Calculated properties

Task: estimate the r2SCAN+U result for Ca2FeRhO6 (P-1, No. 2).
Answer: second-order elastic constant C24 4.4 GPa, second-order elastic constant C25 2.7 GPa, second-order elastic constant C26 -28.9 GPa, second-order elastic constant C34 -7.7 GPa, second-order elastic constant C35 -8.5 GPa and second-order elastic constant C36 4.6 GPa

Q: What does r2SCAN+rVV10 give for C13H18BrNO2 (P-1)?
A: The second-order elastic constant C44 is 5.5 GPa, the second-order elastic constant C55 is 10.2 GPa, the second-order elastic constant C66 is 5.5 GPa, the second-order elastic constant C14 is -0.7 GPa, the second-order elastic constant C15 is 2.4 GPa and the second-order elastic constant C16 is 3.7 GPa.

Task: estimate the r2SCAN+rVV10 result for Zr4SiTe5 (C2/m).
Answer: second-order elastic constant C11 125 GPa, second-order elastic constant C12 21.7 GPa, second-order elastic constant C13 21.1 GPa, second-order elastic constant C22 115 GPa, second-order elastic constant C23 42.4 GPa and second-order elastic constant C33 104 GPa

Task: estimate the r²SCAN result for NbNiAs2 (Pnma).
Answer: second-order elastic constant C44 93.4 GPa, second-order elastic constant C55 74.8 GPa and second-order elastic constant C66 122 GPa

Q: What does r2SCAN+rVV10 give for BaTe6 (P21/m, No. 11) (remark: elastically unstable)?
A: The second-order elastic constant C11 is 51.9 GPa, the second-order elastic constant C12 is 16.1 GPa, the second-order elastic constant C13 is 9.9 GPa, the second-order elastic constant C22 is 74.3 GPa, the second-order elastic constant C23 is 19.3 GPa and the second-order elastic constant C33 is 14.3 GPa.

Task: estimate the r²SCAN result for GaV3O9 (C2/c, No. 15).
Answer: second-order elastic constant C44 20.5 GPa, second-order elastic constant C55 41.5 GPa, second-order elastic constant C66 41.4 GPa, second-order elastic constant C15 -7.1 GPa, second-order elastic constant C25 3.8 GPa and second-order elastic constant C35 6.4 GPa

Task: estimate the r²SCAN result for CeMnSi2 (Cmcm).
Answer: second-order elastic constant C11 157 GPa, second-order elastic constant C12 44.5 GPa, second-order elastic constant C13 39.4 GPa, second-order elastic constant C22 168 GPa, second-order elastic constant C23 55.3 GPa and second-order elastic constant C33 161 GPa

Task: estimate the r²SCAN result for Ta2NiP (P21/m, No. 11).
Answer: second-order elastic constant C44 170 GPa, second-order elastic constant C55 130 GPa, second-order elastic constant C66 139 GPa, second-order elastic constant C15 -11.5 GPa, second-order elastic constant C25 -7.8 GPa and second-order elastic constant C35 33.6 GPa

Q: What does r²SCAN give for SrLa5Zn6 (Cmmm, No. 65)?
A: The second-order elastic constant C44 is 31.8 GPa, the second-order elastic constant C55 is 32.9 GPa and the second-order elastic constant C66 is 16.6 GPa.

Q: What does r2SCAN+rVV10 give for LaAgSe2 (P212121, No. 19)?
A: The second-order elastic constant C44 is 25.1 GPa, the second-order elastic constant C55 is 22.1 GPa and the second-order elastic constant C66 is 20.1 GPa.

Q: What does r2SCAN+rVV10 give for K2Ag2GeSe4 (Fddd)?
A: The second-order elastic constant C11 is 48.4 GPa, the second-order elastic constant C12 is 17.8 GPa, the second-order elastic constant C13 is 24.5 GPa, the second-order elastic constant C22 is 35.9 GPa, the second-order elastic constant C23 is 18.4 GPa and the second-order elastic constant C33 is 44.0 GPa.

Task: estimate the r2SCAN+rVV10 result for Pb2CdO2Cl2 (C2/m).
Answer: second-order elastic constant C11 82.1 GPa, second-order elastic constant C12 37.4 GPa, second-order elastic constant C13 18.1 GPa, second-order elastic constant C22 72.9 GPa, second-order elastic constant C23 25.5 GPa and second-order elastic constant C33 44.9 GPa